Q: What does MACE-MPA-0 (machine-learned potential) give for GaO2SbSe in #99?
A: The elastic constant C11 is 126.9 GPa, the elastic constant C12 is 94.94 GPa, the elastic constant C13 is 45.10 GPa, the elastic constant C33 is 120.2 GPa and the elastic constant C44 is -2.32 GPa.

Task: estimate the r2SCAN result for a (100) film of LaZnGa3 (about 9 Å thick, with Al for the outermost Ga).
Answer: calculated bandgap energy 0.0 eV

Task: estimate the LDA result for Cd on the In site (Cd_In) in Ag5In in #155 (substituted fraction x = 1/4).
Answer: density of electronic states g(E) within roughly 0.4 eV on either side of the Fermi level 0.261 states/eV per atom

Q: What does r2SCAN give for Zn on the Mg site (Zn_Mg) (site 3 of 3) in InMg5 in #12 (substituted fraction x = 1/45)?
A: The unit-cell parameter a is 13.22 Å, the b is 4.482 Å, the unit-cell parameter c is 4.500 Å, the average bond length at the dopant site (12 nearest neighbors) is 3.106 Å and the per-atom volume change ΔV/V_0 is -0.807 %.

Task: estimate the r2SCAN+D3(BJ) result for Si on the As site (Si_As) in tetragonal ADA (AsH6NO4) (substituted fraction x = 1/4).
Answer: total magnetic moment per cell 1 μ_B

Task: estimate the r2SCAN+D3(BJ) result for ScAg2ZnF7 in Imm2.
Answer: calculated widest DOS gap near the Fermi level E_F 2.383 eV and calculated HOMO-LUMO energy gap ΔE_HL 2.383 eV

Q: What does HSE06 give for Nb on the Lu site (Nb_Lu) (site 2 of 2) in X1-Lu2O5Si (substituted fraction x = 1/8) (remark: doubtful: two programs disagree under PBEsol)?
A: The maximum spin magnetic moment on a single atom is 1.193 μ_B.

Q: What does PBEsol give for a neutral Pb vacancy (site 2 of 4) in Pb4Cd3S5Te2 in P1 (28-atom cell, from the pure elements)?
A: The ΔE_f is 1.7 eV.

Q: What does r2SCAN give for a neutral Hg-site vacancy (V_Hg) (site 1 of 3) in CdHg3Te5Zn in #8 (supercell size: 30 atoms)?
A: The mean outward relaxation of the nearest neighbours around the defect is -0.247 Å and the largest host-atom relaxation distance is 0.322 Å.

Task: estimate the rev-vdW-DF2 result for ScIrGa2 in Cmcm (remark: doubtful: it includes the strain energy of another functional's geometry).
Answer: ΔH_f -0.7 eV per atom

Task: estimate the r2SCAN result for bcc Fe.
Answer: density of electronic states g(E) within roughly 0.2 eV on either side of the Fermi level 0.739 states/eV per atom, average band velocity magnitude at E_F 4.529 10⁵ m/s, degree of spin polarisation around E_F -66.03 %, maximum spin magnetic moment on a single atom 2.806 μ_B and orbital contribution to the magnetic moment of the most magnetic element 0.037 μ_B
In the lab, it shows an ordered moment of 2.175 μB (α, for Fe, 300 K, spin moment).

Task: estimate the r2SCAN+D4 result for a neutral native Mg interstitial (Mg_i) in Ba2Mg2Sb3 in #2 (supercell size: 28 atoms).
Answer: calculated widest DOS gap near the Fermi level E_F 0.458 eV and calculated HOMO-LUMO energy gap ΔE_HL 0.458 eV

Task: estimate the LDA result for Ge2Sb2SeTe4 in #8.
Answer: calculated HOMO-LUMO energy gap ΔE_HL 0.000 eV

Task: estimate the optB88-vdW result for P on the Mg site (P_Mg) (site 2 of 2) in β-MgMoO4 (substituted fraction x = 1/4).
Answer: total magnetic moment per cell 1 μ_B and maximum spin magnetic moment on a single atom 0.328 μ_B

Q: What does PBE0 give for Bi2Fe4O8S in #6 (dopants far apart) (remark: not the ground state)?
A: The calculated widest DOS gap near the Fermi level E_F is 2.770 eV, the calculated HOMO-LUMO energy gap ΔE_HL is 2.770 eV, the total magnetic moment per cell is 40 μ_B and the maximum spin magnetic moment on a single atom is 4.201 μ_B.

Task: estimate the WC result for Li on the Ga site (Li_Ga) in GaInO4Zn in #160 (substituted fraction x = 1/7).
Answer: total magnetic moment per cell 2 μ_B and maximum spin magnetic moment on a single atom 0.243 μ_B